First-principles data

Compound & Space group & System & Method & Remark & Result \\
\hline
Bi2Sr4O & #139 & vacant bismuth site & r²SCAN+rVV10 with HSE06 band edges & By its imaginary polar vibration the perfect crystal would distort at 0 K, and these numbers are for the undistorted form & ZPL of the conduction-band-to-defect transition (initial charge state +2) 0.94 eV; Franck–Condon shift for electron capture at charge +2 0.43 eV; average phonon energy for electron capture in charge state +2 21 meV; lower limit of the Huang-Rhys parameter for electron capture at q = +2 20.3; classical energy barrier to non-radiative electron capture by the defect in charge state +2 0.15 eV; luminescence band maximum for radiative capture of an electron by the defect with charge +2 0.50 eV \\
NaHf2(AsO4)3 & R-3c & Si on As's site & r²SCAN with HSE06 band edges & further charges may be stable & photoluminescence linewidth at 300 K for recombination of a conduction-band electron with the defect in charge state 0 0.80 eV \\
V2Te3 (20-1) & #12 & terminated by Te over Te and Te, from the bulk band edges & r²SCAN+rVV10 & - & electron affinity χ 4.69 eV \\
Ga2Co3Ge (010) & #65 & terminated by Ga over Co & r²SCAN & - & E_surf 1.42 J/m² \\
cassiterite (SnO2) & - & substitutional antimony on the tin site complexed with a vacant tin site & r²SCAN & Sb_Sn–v_Sn can rearrange into a lower defect & trap level E_t − E_v (2-/3-) 1.36 eV \\
antiperovskite Sr3GeO (100) & #62 & terminated by 2 Sr over Ge & r²SCAN+rVV10 & - & E_surf 0.76 J/m² \\
AlInO3 (10-11) & #194 & terminated by a half-occupied layer of In over 2 O & r²SCAN & - & outward displacement of the outermost In atoms relative to the slab centre -0.38 Å \\
W2Ag2O7 & #2 & substitutional chlorine on the oxygen site, 2i Wyckoff site with reduced coordinates (0.17, 0.51, 0.7) & r²SCAN with HSE06 band edges & - & ZPL energy for hole capture by the 0 charge state 2.12 eV; structural relaxation energy after a defect of charge 0 captures a hole 0.54 eV; average phonon energy ⟨ħω⟩ for hole trapping at a defect of charge 0 80 meV; lower bound to the Huang-Rhys S factor for hole capture at a centre in charge state 0 6.8; classical barrier height E_b for nonradiative h⁺ capture at q = 0 1.14 eV; PL peak position for radiative hole capture by the 0 charge state 1.57 eV \\
NiLaO2 & #123 & neutral vacant lanthanum site, La-rich growth conditions & r²SCAN+U & - & unrelaxed E_form 7.36 eV; total magnetic moment change ΔM 0.0 μB \\
huntite-type HoAl3B4O12 (10-11) & - & terminated by O over O and B and, on the other side, terminated by O over O and Al & r²SCAN & - & average surface energy 1.03 J/m²; occupied surface-state energy referenced to the valence band top 1.07 eV; energy separation of unfilled surface states below the conduction-band bottom 0.21 eV; azimuthally averaged mean surface stress (tensile > 0) 3.1 N/m \\
ZrSr6O8 (210) & #225 & terminated by O over 2 Sr (out of Sr2ZrO2) and O, from the bulk band edges & r²SCAN & - & ionization energy 4.16 eV \\
In3VO6 & R-3 & (21-34) surface, ending in InO over InO and O & r²SCAN & - & magnetic moment within the atomic spheres of the uppermost V atoms 0.93 μB \\
NbRh3Ba4O12 & #166 & dilute Cu impurity & r²SCAN & it replaces Rh & solute-induced volume change 0.4 Å³ per solute atom; magnetic moment of the solute atom 0.9 μB \\
Al3Ba3As5 & #167 & barium self-interstitial, in the growth limit that most favours this defect & r²SCAN+rVV10 with HSE06 band edges & further charges may be stable & defect formation energy of the +2 charge state for E_F at the valence band edge -0.85 eV; defect formation energy of the +1 charge state for E_F at the valence band edge 0.25 eV \\
Sc2SeS2 & #71 & vacant sulfur site & DD-RSH-CAM & further charges may be stable & trap level E_t − E_v (2+/+) 1.86 eV; trap depth E_c − E_t (2+/+) 0.59 eV; trap level E_t − E_v (+/0) 2.29 eV; trap depth E_c − E_t (+/0) 0.17 eV \\
Pt6Ca2B (110) & #225 & terminated by 2 Pt over Ca2Pt2B & r²SCAN & - & isotropic part of the surface stress tensor (positive for tension) 1.2 N/m \\
Na2Ge3P3 & #12 & substitutional sulfur on the phosphorus site, 4i Wyckoff site with reduced coordinates (0.25, 0, 0.8) & r²SCAN with HSE06 band edges & further charges may be stable & number of singly occupied orbitals in the +1 charge state 0.00; number of singly occupied orbitals in the 0 charge state 1 \\
Ga3O7P & #160 & oxygen self-interstitial & r²SCAN with HSE06 band edges & - & trap level E_t − E_v (-/2-) 3.02 eV; trap depth E_c − E_t (-/2-) 2.41 eV \\
SnMnBiO6 (100) & #102 & terminated by O over 2 O, BiMnSn, 2 O, O, O and 2 O, from the bulk band edges & HSE06 & - & ionization energy 6.78 eV \\
ZnAg2SiSe4 & #82 & silicon antisite on the zinc site & HSE06 & - & trap level E_t − E_v (2+/0) 1.24 eV; trap depth E_c − E_t (2+/0) 0.74 eV \\
ErPdTl & P-62m & (11-20) surface, ending in 2 Er over Tl & r²SCAN & - & workfunction 3.66 eV \\
RhMn (111) & #221 & terminated by Rh over Mn and, on the other side, terminated by Mn over Rh & r²SCAN & - & average surface energy 2.34 J/m²; azimuthally averaged mean surface stress (tensile > 0) 1.5 N/m \\
monoclinic InSe & C2/m & In vacancy & r²SCAN+rVV10 with HSE06 band edges & further charges may be stable & trap level E_t − E_v (-/2-) 0.62 eV; trap depth E_c − E_t (-/2-) 0.95 eV; trap level E_t − E_v (2-/3-) 0.99 eV; trap depth E_c − E_t (2-/3-) 0.59 eV \\
monoclinic HfO2 & - & oxygen vacancy hopping, q=+2 & RPA+ on r²SCAN's orbitals & not checked against measurements & E_mig for one 2.57 Å hop (second-shortest jump length) 0.37 eV \\